AMSET without the carriers' screening of phonons (r²SCAN's bands fitted to HSE06's, with spin-orbit coupling) predicts that tetragonal BiAl2As in I-42d has a ratio of the best axis's peak power factor with holes at 600 K by AMSET to the worst axis's at that doping of 1.1, a peak power factor with holes at 600 K by AMSET along the best axis of 30.7 μW/(cm K²), a conductivity with 10¹⁹ holes per cm³ at 600 K by AMSET of 97 S/cm and a mobility with 10¹⁹ holes per cm³ at 600 K by AMSET of 61 cm²/(V s).